Crystal & Symmetry & Case & Functional & Remark & Result & observed \\
\hline
B$_{4}$PAsSb$_{2}$ & #160 & +1% uniaxial strain along [11-20] & HSE06 & - & unit-cell edge length a 3.503 angstrom; lattice parameter c 34.35 angstrom; theoretical density 5.328 g cm⁻³; mean NN distance 2.072 angstrom; distance from antimony to the closest atom in its first coordination shell 2.184 angstrom; distance from Sb to its farthest first-shell neighbor 2.278 angstrom & - \\
intermetallic CaHf$_{2}$Pt$_{2}$ & #139 & - & PBEsol & - & heat of formation -0.8 eV atom⁻¹ & - \\
MgZrAg & P4/nmm & - & HSE06 & doubtful: it includes the strain energy of another functional's geometry & heat of formation -0.1 eV atom⁻¹ & - \\
Ru$_{6}$GeSi$_{2}$ & #189 & - & OFR2 & - & atomic volume 14 Å3/atom & - \\
intermetallic MnNiIrSn & #47 & - & PBEsol & - & heat of formation -0.1 eV atom⁻¹ & - \\
Hf3ZrO & Pm-3m & - & PBEsol & - & min. optical phonon freq. at Γ (imag. as negative) 113.3 cm⁻¹; e-ph coupling constant 0.382; electron MFP at 300 K 6.369 nm & - \\
In5AsSb4 & R3m & - & r2SCAN & - & computed band-gap energy 0.0 eV & - \\
BaTiNb$_{2}$O$_{8}$ (barium titanium niobium oxide) & #12 & - & SevenNet-l3i5+D3(BJ) (machine-learned potential) & - & min. optical phonon freq. at Γ (imag. as negative) 19.28 cm⁻¹ & - \\
Y3LuZr2P6 & Amm2 & - & r2SCAN & - & heat of formation -1.7 eV atom⁻¹ & - \\
intermetallic Ti$_{4}$AuAg & #123 & - & AM05 & - & heat of formation -0.2 eV atom⁻¹ & - \\
intermetallic Nb$_{2}$Mn & #139 & - & HSE06 & - & atomic volume 16 Å3/atom & - \\
intermetallic ScNiCoIn & #216 & - & PET-OMat-S (machine-learned potential) & - & atomic volume 15 Å3/atom & - \\
chalcopyrite zinc silicon nitride & - & - & PET-OMat-S (machine-learned potential) & - & min. optical phonon freq. at Γ (imag. as negative) 169.1 cm⁻¹ & - \\
intermetallic Ta$_{5}$V & #65 & +2.25% biaxial strain in the (010) plane, other dimensions held & r2SCAN & - & mean NN distance 2.800 angstrom; distance from tantalum to the closest atom in its first coordination shell 2.752 angstrom; distance from Ta to its farthest first-shell neighbor 3.454 angstrom & - \\
ordered Sn$_{0.6}$Si$_{0.3}$Ge$_{0.1}$ & #160 & - & MACE-MPA-0 (machine-learned potential) & - & min. optical phonon freq. at Γ (imag. as negative) 25.81 cm⁻¹ & - \\
orthorhombic tungstic oxide & #60 & at 12 GPa & SevenNet-0 (machine-learned potential) & without LO-TO splitting & highest optical phonon frequency at Γ 1055 cm⁻¹ & - \\
O6 Ra2 Sb1 Y1 & Fm-3m & - & PBEsol & - & average electron effective mass 0.35 m₀ & - \\
Zn$_{4}$Cd$_{2}$Se$_{3}$Te$_{3}$ & #156 & - & r2SCAN+rVV10 & - & directionally averaged hole effective mass (harmonic mean) 0.303 m₀ & - \\
intermetallic NiCu & #221 & - & HSE06 & - & atomic volume 12 Å3/atom & - \\
intermetallic Zr$_{3}$Mg$_{2}$ & #166 & - & EAM (force field) & - & min. optical phonon freq. at Γ (imag. as negative) 130.7 cm⁻¹ & - \\
Au3Cu & P63/mmc & - & PBEsol & - & ab-plane electron-phonon resistivity at 300 K 5.165 μΩ cm; c-axis electron-phonon resistivity at 300 K 2.543 μΩ cm; e-ph coupling constant 0.162; electron MFP at 300 K 33.40 nm & Au3Cu (Fm-3m): resistivity = 2.3 μΩ cm (298 K, disordered, phonon part only); Au3Cu (disordered fcc (A1), Fm-3m): resistivity = 2.3 μΩ cm (298 K, phonon part only, residual resistivity subtracted) \\
YAgPb$_{2}$S$_{4}$ (yttrium silver lead sulfide) & #10 & - & PBEsol & - & VRH shear modulus G 26.91 GPa; VRH Young's modulus 71.51 GPa; Poisson's ratio (Voigt–Reuss–Hill average) 0.329; polycrystalline longitudinal sound velocity 3.976 km s⁻¹; transverse elastic wave velocity in the polycrystal 2.008 km s⁻¹ & - \\
rutile iridium dioxide & - & +2% uniaxial strain along [100] & rev-vdW-DF2 & - & DOS near E$_{F}$ (about ±0.2 eV) 0.512 states/eV per atom; energy difference ΔE with respect to the unstrained lattice 1.078 meV atom⁻¹; uniaxial stress (tension positive) 1.692 GPa & - \\
SrAlSi$_{2}$ (strontium aluminum silicide) & #164 & - & r2SCAN & - & ab-plane electron-phonon resistivity at 300 K 51.09 μΩ cm; c-axis electron-phonon resistivity at 300 K 119.6 μΩ cm; e-ph coupling constant 0.312; electron MFP at 300 K 8.322 nm & - \\